CsKAl$_2$F$_8$ [No. 115], 1:1 superlattice by r2SCAN → ΔE$_f$ -3.53 eV per atom